Calculated properties

Formula  Space group  Theory  Volume [Å³/atom]
S16 V9  Pm, monoclinic  DFT-r2SCAN  18.0